| crystal | symmetry | system | method | remark | result |
|---|---|---|---|---|---|
| tetragonal Ag₂CuPSe₄ | I4̄ | (110) facet, Se-terminated, with AgCu beneath, from the bulk band edges | HSE | - | conduction band minimum below the vacuum level 5.18 eV |
| trigonal Ca₂PtZn₆ | P3̄m1 | (0001) facet, terminated by 3 Zn, with Ca beneath | r²SCAN | - | directionally averaged tensile surface stress 1.6 N/m |
| Ca2ScSbO6 | P21/c | Ca vacancy | r2SCAN with HSE06 band edges | further charges may be stable | number of unpaired electrons in the +4 charge state 0.00; number of unpaired electrons in the +2 charge state 0.00; number of unpaired electrons in the -1 charge state 1; number of unpaired electrons in the -2 charge state 0.00 |
| NaCl-type indium(II) telluride | - | (110) facet, terminated by half a plane of InTe, with InTe beneath | r2SCAN+rVV10 | - | directionally averaged tensile surface stress 0.8 N/m |
| diamond-cubic Ge | Fd-3m | Bi on Ge's site next to interstitial H | HSE | shallow levels aren't counted | charge state stable across the entire band gap 0 e |
| Ni2FeO2(BO3) | Pbam | (001) surface, ending in half a plane of Ni3O4 over NiFe2O6B2 | r2SCAN+U | - | sphere-integrated magnetic moment of the topmost nickel atoms 1.60 μ_B; sphere-integrated magnetic moment of the topmost iron atoms 3.79 μ_B |
| 2H-MoSe2 | P63/mmc | F on Se's site, in the growth that favours it most | r2SCAN+rVV10 with HSE06 band edges | The perfect crystal gains by a distortion that a defect or a carrier set off in another calculation, so it is probably unstable at 0 K, and these numbers are for the undistorted form | formation energy E_f of the defect with charge +1 for a Fermi level at the top of the valence band 0.86 eV; formation energy E_f of the defect with charge 0 for a Fermi level at the top of the valence band 1.49 eV; formation energy E_f of the defect with charge -1 for a Fermi level at the top of the valence band 2.92 eV |
| orthorhombic HoPt₂Si | Pnma | (010) facet, HoSi-terminated, with Pt beneath and, on the other side, Pt-terminated, with Pt beneath | r²SCAN | - | mean specific surface energy 1.90 J m-2; mean tensile surface stress τ (in-plane average) 0.3 N/m |
| tetragonal silver tetrafluoroaurate | I4/mcm | V_Au | r2SCAN with HSE06 band edges | further charges may be stable | number of unpaired electrons in the +1 charge state 0.00; number of unpaired electrons in the 0 charge state 1; number of unpaired electrons in the -1 charge state 2; number of unpaired electrons in the -2 charge state 1 |
| orthorhombic Ti₃CuO | Cmcm | (010) facet, terminated by half a plane of O, with Ti beneath | r²SCAN | - | surface energy σ 2.03 J m-2 |
| Sr3Ga2P4 | C2/c | Nd on Sr's site, site 4e at 0 0.1 0.25 | r2SCAN with HSE06 band edges | 4f levels left out | (+/0) charge transition level above the VBM 1.49 eV; (+/0) charge transition level below the CBM 0.28 eV |
| monoclinic Cu₂MgSiSeS₃ | Cm | (111) facet, Cu-terminated, with S beneath, from the bulk band edges | HSE | - | conduction band minimum below the vacuum level 3.32 eV |
| MgB2C2 | Cmce | N on C's site, site 8e at 0.25 0.43 0.25 | r2SCAN with HSE06 band edges | - | (+/0) charge transition level above the VBM 1.84 eV; (+/0) charge transition level below the CBM 0.05 eV |
| CuAlTeS | I-42d | random alloy | r2SCAN+rVV10 | - | heat of mixing 56.2 meV per atom; symmetric Margules parameter W 0.449 eV per shared site; crystallographic density Dx 4.67 g/cm^3; (V − V_Vegard)/V_Vegard -0.2 % |
| monoclinic YBi₁₅O₂₄ | Pm | (011) facet, O-terminated, with 2 O and 3 O beneath, from the bulk band edges | r²SCAN | - | conduction band minimum below the vacuum level 3.74 eV |
| LiSrN | P42/mmc | (101) surface, ending in half a plane of Li over Sr | r²SCAN | - | depth of empty surface states below the conduction band minimum 0.52 eV; directionally averaged tensile surface stress 1.5 N/m |
| CdNpBr6 | C2/m | - | r2SCAN+rVV10 | - | centre-to-centre layer separation in the crystal 5.86 Å; distance of closest approach between atoms of different layers 3.91 Å |
| Zn3BeS4 | I-42m | - | r²SCAN | - | energy above the hull (EAH) 12 meV per atom; cohesive energy of the solid 3.53 eV per atom; crystallographic density Dx 3.81 g/cm^3 |
| bodieite (Bi₂(SO₄)(TeO₃)₂) | - | (310) facet, Bi-terminated, with BiO beneath | r²SCAN | - | surface energy σ 0.32 J m-2 |
| triclinic BiNiO(AsO₄) | P1̄ | (100) facet, BiO-terminated, with O beneath | r2SCAN+U | - | position of filled surface states above the valence band edge 0.19 eV; directionally averaged tensile surface stress 0.3 N/m |
| cubic Mg₃ZnSe₄ | P4̄3m | Er_Zn | r2SCAN+rVV10 with HSE06 band edges | 4f levels left out | (+/0) charge transition level above the VBM 3.20 eV; (+/0) charge transition level below the CBM 0.05 eV |
| triclinic C₂₈H₂₀Br₂HgN₈O₂ | P1̄ | F_O | DD-RSH-CAM | further charges may be stable | (+/0) charge transition level above the VBM 1.42 eV; (+/0) charge transition level below the CBM 2.20 eV |
| double perovskite Ba₂DySbO₆ | - | N_O | DD-RSH-CAM | 4f levels left out | (+/0) charge transition level above the VBM 2.38 eV; (+/0) charge transition level below the CBM 4.69 eV; (0/−) charge transition level above the VBM 3.32 eV; (0/−) charge transition level below the CBM 3.75 eV |
| tetragonal Zn₅TeSe₄ | I4̄m2 | (001) facet, terminated by half a plane of Zn, with Se, Zn and Te beneath, from the bulk band edges | HSE | - | valence band maximum below the vacuum level 5.67 eV |